tetragonal B₂CoNiSc [I4̄m2] / r²SCAN / permittivity at 633 nm (ε1): -8.5 / permittivity at 633 nm (ε2): 19